Computed values

1. BLa$_{2}$Mg$_{2}$Rh$_{4}$ (space group I4/mmm): r2SCAN meta-GGA absorption of a small sphere in water (400 to 700 nm) 16 μm²/μm³, absorption of a small sphere in water (700 to 1350 nm) 5.9 μm²/μm³
2. B$_{6}$TaTi$_{2}$V$_{2}$ (space group Cmmm): r2SCAN meta-GGA absorption of a small sphere in water (400 to 700 nm) 12 μm²/μm³, absorption of a small sphere in water (700 to 1350 nm) 5.0 μm²/μm³
3. AuMg$_{3}$Pd$_{2}$Sc$_{3}$ (space group P-62m): r2SCAN meta-GGA absorption of a small sphere in water (400 to 700 nm) 26 μm²/μm³, absorption of a small sphere in water (700 to 1350 nm) 5.0 μm²/μm³
4. C$_{2}$Cl$_{3}$La$_{6}$N (space group C2/m): r2SCAN meta-GGA absorption of a small sphere in water (400 to 700 nm) 15 μm²/μm³, absorption of a small sphere in water (700 to 1350 nm) 16 μm²/μm³
5. PSnY$_{2}$ (space group R-3m): r2SCAN+rVV10 absorption of a small sphere in water (400 to 700 nm) 21 μm²/μm³, absorption of a small sphere in water (700 to 1350 nm) 6.1 μm²/μm³
6. NNb$_{3}$Pt$_{2}$ (space group P4$_{1}$32): r2SCAN meta-GGA absorption of a small sphere in water (400 to 700 nm) 12 μm²/μm³, absorption of a small sphere in water (700 to 1350 nm) 4.3 μm²/μm³
7. AgGa$_{5}$Sn (space group P4/mmm): r2SCAN meta-GGA absorption of a small sphere in water (400 to 700 nm) 5.7 μm²/μm³, absorption of a small sphere in water (700 to 1350 nm) 1.3 μm²/μm³
8. MgSe$_{8}$Zr$_{4}$ (space group C2/m): r2SCAN meta-GGA absorption of a small sphere in water (400 to 700 nm) 15 μm²/μm³, absorption of a small sphere in water (700 to 1350 nm) 8.4 μm²/μm³